Calculated properties

| Formula | Case | Method | Remark | Result |
|---|---|---|---|---|
| polar orthorhombic (Pca21) HfO2 with Ag on 6.25% of the cation sites and compensating vacancies on 4.69% of the O sites | stress-free, one quasi-random Hf30Ag2O61 cell | LDA | not checked against measurements | one third of the trace of the optical dielectric tensor 5.18 |
| O-site N with added H close to the a-HfO$_{2}$/a-InGaZn$_{4}$O$_{7}$ interface | 2.7 Å into the amorphous InGaZn4O7 from interface 1 | HSE06 | one site in one model; the passivant doesn't stay bonded at the defect; its depth differs with its charge | total spin magnetic moment (q = +4) 0.00 μB |